First-principles data

the NbPt$_{2}$(100) surface (Immm) (7.0 Å thick film) was studied in DFT-HSE06, where its workfunction equals 4.61 eV.
Zr$_{3}$TiNb$_{2}$Sb$_{2}$ (I4mm) was studied in DFT-PBEsol, where its average volume per atom equals 19.7 Å³/atom.
the In$_{2}$PAs(11$\bar{2}$0) surface (P$\bar{6}$m2) (3.9 Å thick film) was studied in DFT-r2SCAN (remark: doubtful), where its near-Fermi-level density of states (DOS, window half-width ≈ 0.2 eV) equals 0.338 states/eV per atom.
the EuIn$_{4}$(100) surface (C2/m) (11.1 Å thick film) was studied in DFT-HSE06, where its calculated VBM–CBM gap equals 0.00 eV.
Within HSE12s, the FeCoPt$_{4}$Ni$_{2}$(100) surface (I4/mmm) (5.7 Å thick film) (remark: doubtful) is found to have a workfunction of 4.79 eV.
Within DFT-HSE06, the Pb$_{2}$SeTe(101) surface (P4/nmm) (8.4 Å thick film) is found to have a surface energy σ of 0.25 J/m2.
The (010) surface of Zn2HfO4 (Pbam) (9.6 Å film) was studied in r2SCAN+rVV10, where its ionization potential (IP) equals 6.15 eV.
Within HISS, YSI (Pmmn) (remark: doubtful) is found to have a m$_{h}$* (harmonic average over directions) of 0.548 m_e.
Within BEEF-vdW, zinc on the gallium site in Zr$_{4}$GaC$_{2}$P (P$\bar{6}$m2) (1 of 4 replaced) is found to have a near-Fermi-level density of states (DOS, window half-width ≈ 0.4 eV) of 0.476 states/eV per atom.
the Ag$_{2}$SnTe$_{3}$(110) surface (Cmc2$_{1}$) (20.2 Å thick film) was studied in DFT-PBEsol, where its surface energy σ equals 0.26 J/m2.
A (110) film of Pd2AuZn (about 9 Å thick, with Cu for the outermost Au) was studied in DFT-HSE06, where its near-Fermi-level density of states (DOS, window half-width ≈ 0.2 eV) equals 0.187 states/eV per atom.
Sn substituting for Bi in Nb5Bi (C2/m) (1 in 4) was studied in DFT-HSE06, where its near-Fermi-level density of states (DOS, window half-width ≈ 0.4 eV) equals 0.590 states/eV per atom.
Within MACE-MPA-0 (machine-learned potential), a neutral platinum monovacancy in PtCu$_{6}$ (R$\bar{3}$) (in the copper-rich limit, using a cell of 28 atoms) is found to have a ΔE$_{f}$ of 1.17 eV.
Within DFT-PBEsol, La2NiSn4 (Amm2) is found to have a near-Fermi-level density of states (DOS, window half-width ≈ 0.2 eV) of 0.510 states/eV per atom.
Within r2SCAN+D3(BJ), a sheet of SnSe$_{2}$ (tin(IV) selenide) (R$\bar{3}$m) (number of layers: 3) is found to have a cleavage energy of 0.29 J/m2.
the Pd$_{2}$TeSe$_{6}$(0001) surface (P$\bar{3}$1m) (4.8 Å thick film) was studied in DFT-PBEsol, where its electron affinity equals 4.88 eV.
Be substituting for Si in Ta2Si (I4/mcm) (1 in 8) was studied in DFT-PBEsol, where its near-Fermi-level density of states (DOS, window half-width ≈ 0.4 eV) equals 0.566 states/eV per atom.
Within vdW-DF-cx, a neutral interstitial hydrogen atom in CaAu$_{2}$ (Imma) (24-site supercell) is found to have a near-Fermi-level density of states (DOS, window half-width ≈ 0.4 eV) of 0.327 states/eV per atom.
V2MoWO10 (P-4) was studied in BEEF-vdW (remark: doubtful), where its maximum atom-resolved spin moment equals 0.929 Bohr magnetons.
the Ga$_{2}$GeS(110) surface (I$\bar{4}$2d) (15.8 Å thick film) was studied in DFT-HSE06, where its electron affinity equals 3.71 eV.
Bromine on the sulfur site (site 3 of 4) in In$_{5}$S$_{7}$ (C2/m) (1 of 21 replaced) was studied in DFT-r2SCAN, where its near-Fermi-level density of states (DOS, window half-width ≈ 0.4 eV) equals 0.178 states/eV per atom.
Within DFT-r2SCAN, Ca$_{5}$MgTe$_{5}$S (Cm) is found to have an average volume per atom of 30.1 Å³/atom.
Within r2SCAN+rVV10, Co$_{3}$Cu$_{4}$ (R$\bar{3}$m) (remark: doubtful: it includes the strain energy of another functional's geometry) is found to have an enthalpy of formation of 0.10 eV atom⁻¹.
ZrTiSe$_{4}$ (P2/m) was studied in HSE06+D3(BJ), where its calculated VBM–CBM gap equals 0.42 eV.